Calculated properties

We ran r²SCAN on a neutral H interstitial in Pb7Se4Te3 in Immm (28-atom cell) and found that its largest displacement of a host atom is 0.424 Å.

We ran PBEsol on Ca4Ag2InGa in #166 (remark: without LO-TO splitting) and found that its highest optical phonon frequency at Γ is 193 1/cm.

When V(Ti)^{0} (site 3 of 3) in Ti5Fe4Ga in #123 (40-atom supercell) is calculated with PBEsol, the mean outward relaxation of the nearest neighbours around the defect is -0.076 Å and the largest displacement of a host atom is 0.185 Å.

When Ca4Ir4SO13 in #5 (two solute atoms far from each other) is calculated with LDA, the density of states within about 0.4 eV of the Fermi energy is 0.663 states/eV per atom.